Simulation summary

With DFT-LDA, we obtain for a free-standing 2D crystal of PbSn3O4 in #99 (2 ML) (remark: doubtful) an electron affinity χ of 2.68 eV. With DFT (PBEsol), we obtain for Pd_Pt (next to 2 Au and 10 Pt) in Pt7Au in #225 (doped with 14.3% palladium) an a of 7.861 Å, an average bond length at the dopant site (12 nearest neighbors) of 2.779 Å and a per-atom volume change ΔV/V_0 of -0.479 %. With DFT (PBE), we obtain for Ba3HfO5 in I4/mcm a volume of 19.4 Å³/atom. With r2SCAN+D3(BJ), we obtain for AlGa5As4Sb2 in #1 a hole eff. mass (directional harmonic avg.) of 0.115 m_e. Calculations on Te substituting for P (site 2 of 3) in Al4P3As in R3m (1 in 12) with DFT-LDA (remark: doubtful: it includes the strain energy of another functional's geometry) yield a ΔE_sub of 1.35 eV. Calculations on Nb substituting for Zr (next to 3 Ge and 4 Si) in Zr2SiGe in P21/m (25% Nb) with PBE+rVV10L yield a DOS within ~0.4 eV of E_F of 0.398 states/eV per atom. Calculations on V_Ta⁰ in TaNbC2 in #166 (28-atom simulation cell) with DFT (PBEsol) yield a DOS within ~0.4 eV of E_F of 0.289 states/eV per atom. With r2SCAN meta-GGA, we obtain for a free-standing 2D crystal of 2H-WTe2 (1 layer thick) an IP of 4.80 eV. Calculations on the (100) HfTiO4 surface in #119 (7.8-Å-thick slab) with DFT (PBE) yield a mean nearest-neighbor separation of 1.911 Å, a z_max − z_min of the slab's atomic positions of 6.600 Å and a shortest interatomic distance d_min of 1.769 Å. With MACE-MPA-0 (machine-learned potential), we obtain for Zr2IrAuSn2 in #160 (remark: without LO-TO splitting) a highest phonon wavenumber at q = 0 (without LO–TO splitting) of 179 cm^-1. Calculations on V_Ge⁰ in CaGaGe in #194 (36-atom simulation cell) with DFT (PBEsol) yield a DOS within ~0.4 eV of E_F of 0.273 states/eV per atom. Calculations on a free-standing 2D crystal of CuSe in #129 (3 ML) with rev-vdW-DF2 yield a DOS within ~0.2 eV of E_F of 0.721 states/eV per atom. With optB88-vdW, we obtain for Nb_W (next to 5 S and 1 Se) in W3S5Se in #8 (sublattice concentration 1/9) a ΔE_sub of -0.83 eV. Calculations on HfFeSe in #216 with DFT (PBEsol) yield a DOS(E_F) of 0.097 states/eV per atom. With PET-OMat-S (machine-learned potential), we obtain for AgAu3 in P-3m1 a ΔE_f of -0.03 eV atom⁻¹. Calculations on a free-standing 2D crystal of SnSSe with DFT-LDA yield an average electron effective mass of 0.30 m_e.